First-principles data

Q: What does r2SCAN+D3(BJ) give for HfTiVTe6 [P3m1] (-1.6% biaxial strain in the (0001) plane)?
A: The (0001) out-of-plane strain is 1.342 %.

Task: estimate the DFT-HSE06 result for Ca2OsBiO6 [R-3] (-2% biaxial strain in the (0001) plane).
Answer: (0001) out-of-plane strain 2.016 %

Q: What does DFT-r2SCAN give for HgCdSTe [R3m] (+2% biaxial strain in the (0001) plane)?
A: The (0001) out-of-plane strain is -1.601 %.

Q: What does DFT-PBEsol give for Ni2Cu [P-3m1] (+0.75% biaxial strain in the (0001) plane)?
A: The (0001) out-of-plane strain is -0.477 %.

Task: estimate the r2SCAN+D3(BJ) result for NbPt3S8 [P-3m1] (+2.4% biaxial strain in the (0001) plane).
Answer: (0001) out-of-plane strain -3.556 %

Task: estimate the DFT-HSE06 result for ZnInAsSe [R3m] (+1.5% biaxial strain in the (0001) plane).
Answer: (0001) out-of-plane strain -0.882 %

Task: estimate the DFT-PBEsol result for CrSn2 [P6222] (+0.75% biaxial strain in the (0001) plane).
Answer: (0001) out-of-plane strain -0.366 %

Q: What does HSE06+D3 give for HfZrTiSe6 [P312] (+1% biaxial strain in the (0001) plane)?
A: The (0001) out-of-plane strain is -0.408 %.

Q: What does r2SCAN+rVV10 give for SnGeTe3 [P-31m] (-1% biaxial strain in the (0001) plane)?
A: The (0001) out-of-plane strain is 0.944 %.

Task: estimate the DFT-r2SCAN result for IrGe4 [P3121] (-1.5% biaxial strain in the (0001) plane).
Answer: (0001) out-of-plane strain 0.939 %

Q: What does DFT-r2SCAN give for Ti4GaSn [P-6m2] (+0.5% biaxial strain in the (0001) plane)?
A: The (0001) out-of-plane strain is -0.225 %.

Task: estimate the r2SCAN+D3(BJ) result for TaSn2SSe5 [P3m1] (-1.5% biaxial strain in the (0001) plane).
Answer: (0001) out-of-plane strain 0.968 %

Q: What does DFT-r2SCAN give for Zr5Ge3 [P63/mcm] (+1% biaxial strain in the (0001) plane)?
A: The (0001) out-of-plane strain is -0.420 %.

Q: What does DFT-r2SCAN give for MgTi2TaO6 [R3] (+1.6% biaxial strain in the (0001) plane)?
A: The (0001) out-of-plane strain is -1.716 %.

Task: estimate the rVV10 result for VSn3S7Se [P3m1] (-2% biaxial strain in the (0001) plane).
Answer: (0001) out-of-plane strain 2.090 %

Task: estimate the DFT-r2SCAN result for PbCdSnTe3 [P3m1] (+2.4% biaxial strain in the (0001) plane).
Answer: (0001) out-of-plane strain -2.580 %